Compound  Symmetry  experimental value  Method  Energy of formation [eV per atom]
Br2 Sr1  #164  Br2 Sr1 (P4/n): formation enthalpy = -715.9 kJ/mol (298 K)  PBE  -2.1
Cs1 K1 S3  #36  -  r²SCAN+rVV10  -1.0
B2 ScCd  Pm-3m  -  PBE  -0.3
Nb1 O4 Si1  #141  -  r²SCAN+rVV10  -2.9